Ir7Al3 (space group C2/m) (+2% biaxial strain in the (010) plane) was studied in optB88-vdW, where its density of states within about 0.2 eV of the Fermi level equals 0.627 states/eV per atom.
A7 P (space group R-3m) was studied in N12, where its density of states within about 0.2 eV of the Fermi level equals 0.152 states/eV per atom and its mean Fermi velocity equals 6.428 10⁵ m/s.
RuPtP (space group F-43m) (+1% biaxial strain in the (110) plane, other dimensions held) was studied in DFT-PBEsol, where its density of states within about 0.2 eV of the Fermi level equals 0.354 states/eV per atom, its mean Fermi velocity equals 8.231 10⁵ m/s, its energy relative to the unstrained cell equals 4.648 meV/atom and its mean in-plane stress, positive in tension equals 5.509 GPa.
AsSb (space group Fm-3m, #225) was studied in DFT (LDA) (remark: doubtful: the k-mesh, or the interpolation on it, may be too coarse), where its density of states within about 0.2 eV of the Fermi level equals 0.302 states/eV per atom and its mean Fermi velocity equals 7.311 10⁵ m/s.
FeAlSn (space group I4mm) (on the lattice of FeAlGe) was studied in DFT-r2SCAN, where its density of states within about 0.2 eV of the Fermi level equals 0.148 states/eV per atom, its spin polarisation near the Fermi level equals 99.78 %, its shear modulus (Hill average) equals 111.0 GPa, its Young's modulus (Hill average) equals 292.7 GPa, its elastic constant C11 equals 323.2 GPa and its elastic constant C12 equals 225.8 GPa.
Within DFT (LDA), YNi4Cd (space group F-43m, #216) ((001) biaxial strain, ε = +1%) is found to have a density of states within about 0.2 eV of the Fermi level of 0.794 states/eV per atom.
Within TM, Fe6Ga2N (space group P4/mmm) (+0.8% biaxial strain in the (001) plane) is found to have a density of states within about 0.2 eV of the Fermi level of 0.798 states/eV per atom, a spin polarisation near the Fermi level of -12.69 % and a largest spin moment on one atom of 2.253 μB.
VCrO2 (space group R-3m, #166) (using the VMoO2 cell parameters) was studied in DFT-PBEsol, where its density of states within about 0.2 eV of the Fermi level equals 0.711 states/eV per atom, its mean Fermi velocity equals 2.790 10⁵ m/s, its spin polarisation near the Fermi level equals 14.16 % and its largest spin moment on one atom equals 2.564 μB.
LaCu3Al2 (space group P6/mmm, #191) was studied in DFT-r2SCAN (remark: doubtful), where its density of states within about 0.2 eV of the Fermi level equals 0.421 states/eV per atom.
Mg3La3Pt2Li (space group P-62m, #189) was studied in OFR2, where its density of states within about 0.2 eV of the Fermi level equals 0.744 states/eV per atom.
Within BEEF-vdW, Hf4Ir3Au (space group Pm) is found to have a density of states within about 0.2 eV of the Fermi level of 0.650 states/eV per atom.
Ni3O4 (space group Cmmm, #65) ((001) biaxial strain, ε = +3%) was studied in MS2, where its density of states within about 0.2 eV of the Fermi level equals 0.772 states/eV per atom.
Within DFT-r2SCAN, MoPd7Pt (space group Imm2, #44) is found to have a density of states within about 0.2 eV of the Fermi level of 0.827 states/eV per atom.
Within DFT-r2SCAN, Hf3ScBi2As2 (space group P3m1, #156) is found to have a density of states within about 0.2 eV of the Fermi level of 0.480 states/eV per atom, a shear modulus (Hill average) of 56.77 GPa, a Young's modulus (Hill average) of 143.6 GPa, an elastic constant C11 of 151.6 GPa, an elastic constant C12 of 65.65 GPa and an elastic constant C13 of 80.05 GPa.
SrPd5Ga2 (space group Immm) was studied in DFT-HSE06, where its density of states within about 0.2 eV of the Fermi level equals 0.236 states/eV per atom.
LaNiSb (space group P6_3/mmc, #194) ((10-10) biaxial strain, ε = +2.4%) was studied in WC, where its density of states within about 0.2 eV of the Fermi level equals 0.579 states/eV per atom.